1. S substituting for Si at the coincidence interface of B20 CoSi(001) with Ta-terminated WC-type TaN(0001), most stable site, one solute atom per 1.54 nm², matched at 8:21 surface cells, rotated by 0°, TaN strained by -0.5% and -1.5%: r2SCAN meta-GGA (remark: an idealized interface, with no sites tried inside the TaN; the host has moments that may be an artifact; the interface was relaxed in a higher electronic state) shortest S-Co distance from the solute 2.13 Å, shortest S-Ta distance from the solute 2.34 Å, shortest S-Si distance from the solute 2.53 Å, Bader charge of the S solute -0.86 e, Voronoi volume of the S solute 11.2 Å³
2. S substituting for Si at the coincidence interface of Si-terminated CoSi2(111) with N-terminated wurtzite AlN(000-1), most stable site, one solute atom per 1.10 nm², matched at 9:13 surface cells, rotated by 13.9°, AlN strained by 0.7% and 0.7%: r2SCAN meta-GGA (remark: an idealized interface, with no sites tried inside the AlN) shortest S-Co distance from the solute 2.20 Å, shortest S-Si distance from the solute 2.23 Å, Bader charge of the S solute -1.02 e, Voronoi volume of the S solute 14.7 Å³
3. S substituting for Si at the coincidence interface of Si-terminated CoSi2(111) with bcc Ta(110), most stable site, one solute atom per 1.22 nm², matched at 5:8 surface cells, rotated by 24.7°, Ta strained by 0.5% and -1.5%: r2SCAN meta-GGA (remark: an idealized interface, with no sites tried inside the Ta) shortest S-Co distance from the solute 2.10 Å, shortest S-Ta distance from the solute 2.33 Å, shortest S-Si distance from the solute 2.63 Å, Bader charge of the S solute -0.93 e, Voronoi volume of the S solute 13.3 Å³